First-principles data

At the r²SCAN level, GaIr3 in Pm-3m, #221 shows a lowest optical-branch frequency at the BZ center (negative for an imaginary mode) of 80.91 1/cm.